formula; symmetry; system; functional; remark; result
zinc-blende GeSi; F-43m; Nb on Ge's site, ordered model, charge -1, 2 unpaired electrons; DFT-PBEsol; from a small supercell, whose images affect the defect strongly; "radial distance R of the 4 nearest Si atoms from Nb 2.48 Å; longitudinal force constant Φ_L(Nb–Si) for the 4 Si atoms nearest to Nb 9.4 eV/Å²"
4H-silicon carbide; P63mc, No. 186; point defect Nb_C, 4H polytype, C k site, charge state +2, 1 unpaired electron, Nb relaxed off-site; DFT-HSE06; from a small supercell, whose images affect the defect strongly; "interatomic distance between Nb and the 4th nearest of the silicon atoms neighboring it or its starting position 2.66 Å; k_stretch(Nb–Si) for the 4th closest Si to Nb among those adjacent to it or to its initial site 5.2 eV/Å²"